[PBE0-D3(BJ)//ωB97X-D3(BJ)] the product complex of the gas-phase ligand exchange MoO2Br2 + Si2H6 → MoH(O)2Br + SiH3SiH2Br, singlet (remark: not checked against measurements): enthalpy at 298 K relative to the separated reactants = 32.1 kJ/mol